Calculated properties

r2SCAN run on NbFeNi2 [P4/mmm] finished: magnetisation = 0.21 T, spin polarisation at Fermi level = -88 %
r2SCAN run on Li₄AlTcO₆ [C2, no. 5] finished: magnetisation = 0.23 T, spin polarisation at Fermi level = 100 %